Computed values

α-aluminium oxide, interstitial hydrogen atom adjacent to carbon at the oxygen position, charge +1, atom: Al with 5 O at 1.83 to 2.01 Å, 1 H at 1.89 Å and 1 C at 2.10 Å, 1.9 Å from the defect by r2SCAN → ground-state partial charge on aluminum from Bader analysis 2.48 e, Δq_Bader(Al) relative to the pristine bulk -0.03 e
clean (10-10)-oriented AlN surface, surface Al atom (bonded to 3 N, and to C of the adsorbate; 0.1 Å below the adsorbate-free surface's top heavy atom) beside reacted SiMe4 (split into C3H9Si (on Al and N) and CH3 (on Al)), adsorption density 1.08 nm⁻² by r2SCAN on r2SCAN+rVV10 geometries (remark: other products may be lower) → initial-state Bader charge of Al (no core hole) 2.38 e, atoms-in-molecules (AIM) charge on Al with the core vacancy present and its charge counted 2.62 e